{"compound": "Ga7P4As3", "space_group": "R3m", "method": "DFT-r2SCAN", "calculated VBM–CBM gap [eV]": 1.36}
{"compound": "orthorhombic Ni₃Pt₂CoFe₂", "space_group": "Pmmm", "system": "-2.25% uniaxial strain along [100]", "method": "MACE-MPA-0 (machine-learned potential)", "mean atomic volume [Å³/atom]": 12.5}
{"compound": "wurtzstannite SnZnCu₂S₄", "system": "+1.2% biaxial strain in the (010) plane", "method": "DFT-HSE06", "calculated VBM–CBM gap [eV]": 1.36}
{"compound": "orthorhombic Zn₂Cs₂SbP", "space_group": "Pmmn", "method": "PET-OMAD-S (machine-learned potential)", "ΔE relative to the P-6m2 ordered structure (0% unlike pairs) [meV per atom]": -37.25}
{"compound": "tetragonal Al₂Co₅Ti₃", "space_group": "P4/mmm", "system": "+2.4% biaxial strain in the (001) plane", "method": "DFT-PBEsol", "mean atomic volume [Å³/atom]": 12.3}
{"compound": "rhombohedral RbBr", "space_group": "R3m", "method": "HSE06+BSE", "Eb^exc of the direct-exciton ground state [eV]": 0.856, "optical gap (lowest bright exciton) [eV]": 4.375, "real part of the complex refractive index at 589 nm with excitonic effects": 1.773, "measured": "RbBr (Fm-3m): refractive index 1.53 (wavelength region 1-8 um, derived from dielectric constant)"}
{"compound": "ordered ZrS₁.₅Se₀.₅", "system": "2D sheet", "method": "HSEsol", "calculated VBM–CBM gap [eV]": 1.56}
{"compound": "Sc2HfZr2Co2", "space_group": "P1", "system": "+1% uniaxial strain along [100]", "method": "DFT-PBEsol", "mean atomic volume [Å³/atom]": 18.8}
{"compound": "Sc6CrIr5", "space_group": "Immm", "system": "at 6 GPa", "method": "BLYP", "net magnetization [μ_B/atom]": 0.24}
{"compound": "monoclinic Sn₂AgAu₈", "space_group": "C2/m", "system": "-1% uniaxial strain along [100]", "method": "DFT-PBEsol", "maximum first-shell bond length around silver [Å]": 2.930, "mean lateral strain ε_lat [%]": 0.398}
{"compound": "tetragonal Cu₂KRbF₆", "space_group": "I422", "system": "at 4 GPa", "method": "MS0", "density of states N(E) averaged over approximately EF ± 0.2 eV [states/eV per atom]": 0.335, "maximum atom-resolved spin moment [μ_B]": 0.000}
{"compound": "tetragonal Al₂Cu₄Y", "space_group": "I4/mmm", "method": "DFT-PBEsol", "density of states N(E) averaged over approximately EF ± 0.2 eV [states/eV per atom]": 0.378}
{"compound": "tetragonal AlCuOTe", "space_group": "P4/nmm", "method": "DFT-r2SCAN", "density of states N(E) averaged over approximately EF ± 0.2 eV [states/eV per atom]": 0.399}
{"compound": "monoclinic Al₅AgIrY", "space_group": "C2/m", "system": "+2% uniaxial strain along [010]", "method": "DFT-r2SCAN", "maximum first-shell bond length around silver [Å]": 2.766, "mean lateral strain ε_lat [%]": -0.649}
{"compound": "orthorhombic ZnBe₂SSe₂", "space_group": "Cmc2₁", "method": "DFT-r2SCAN", "CBM effective mass [mₑ]": 0.44}
{"compound": "tetragonal Co₅Y₂Sb₂", "space_group": "P4/mmm", "method": "DFT-PBEsol", "mean atomic volume [Å³/atom]": 16.6}
{"compound": "monoclinic Ta₂O₅", "space_group": "C2/m", "system": "at 3 GPa", "method": "DFT-PBEsol", "median photon energy of the optical transitions [eV]": 6.455}
{"compound": "orthorhombic WVO₄", "space_group": "Pmn2₁", "method": "DFT-r2SCAN", "remark": "doubtful", "formation energy from the elements [eV atom⁻¹]": -2.25}
{"compound": "tetragonal Ti₂Sr₂O₅", "space_group": "P4/mmm", "method": "DFT-r2SCAN", "formation energy from the elements [eV atom⁻¹]": -3.18}
{"compound": "MnAl", "space_group": "Pm-3m", "method": "CHGNet 0.3.0 (machine-learned potential)", "remark": "doubtful: the cell is unstable against strain in DFT", "B0 [GPa]": 95}
{"compound": "monoclinic ordered InSb₀.₆As₀.₄", "space_group": "C2", "method": "PBEsol+D3(BJ)", "remark": "doubtful: it includes the strain energy of another functional's geometry", "formation energy from the elements [eV atom⁻¹]": -0.03}
{"compound": "tetragonal ordered Sr₀.₅Ca₀.₅Te₂", "space_group": "P4/nbm", "system": "+1.6% uniaxial strain along [110]", "method": "vdW-DF3-opt1", "E_strain [meV per atom]": 2.303, "tension-positive uniaxial stress [GPa]": 1.427}
{"compound": "orthorhombic Al₂PtEu", "space_group": "Cmcm", "method": "PBEsol+SOC", "density of states N(E) averaged over approximately EF ± 0.2 eV [states/eV per atom]": 1.617, "maximum atom-resolved spin moment [μ_B]": 6.456, "maximum absolute local orbital moment [μ_B]": 0.540}
{"compound": "U2Ni3Al", "space_group": "P63/mmc", "method": "DFT-r2SCAN", "remark": "doubtful", "elastic stiffness c44 [GPa]": 56.65, "ν (Hill average)": 0.309, "vL (polycrystal) [km/s]": 4.256, "S-wave velocity of the polycrystalline material [km/s]": 2.237, "Debye temperature (elastic) [K]": 301.1}
{"compound": "trigonal ZrLiCsF₆", "space_group": "P312", "system": "+1.5% biaxial strain in the (0001) plane", "method": "DFT-HSE06", "calculated VBM–CBM gap [eV]": 9.16}
{"compound": "tetragonal MoHfZrN₃", "space_group": "I4mm", "method": "WC", "density of states N(E) averaged over approximately EF ± 0.2 eV [states/eV per atom]": 0.464}
{"compound": "orthorhombic ordered Zr₀.₅Ti₂.₅N₄", "space_group": "Cmmm", "system": "on the lattice of ZrTi5O8", "method": "DFT-r2SCAN", "calculated VBM–CBM gap [eV]": 0.00}
{"compound": "rhombohedral Ga₃AlP₂As₂", "space_group": "R3m", "method": "r2SCAN+D3(BJ)", "calculated VBM–CBM gap [eV]": 1.52}
{"compound": "tetragonal SnNiCo₂", "space_group": "P4/mmm", "method": "DFT-PBEsol", "vL (polycrystal) [km/s]": 5.581, "S-wave velocity of the polycrystalline material [km/s]": 2.919, "Debye temperature (elastic) [K]": 419.9}
{"compound": "RuCoNiAl3", "space_group": "P-3m1", "system": "P-3m1 order with 100% unlike pairs", "method": "DFT-PBEsol", "mean atomic volume [Å³/atom]": 12.1}
{"compound": "orthorhombic AlAgY", "space_group": "Pnma", "method": "DFT-PBEsol", "B0 [GPa]": 85}
{"compound": "cubic Ru₃W", "space_group": "Pm-3m", "method": "DFT-HSE06", "mean atomic volume [Å³/atom]": 13.8}